Simulation summary

According to PET-OMat-S (machine-learned potential), FeTaO4 (iron orthotantalate) (P21/c, no. 14) (remark: without LO-TO splitting) has a highest optical phonon frequency at Γ of 834 cm-1.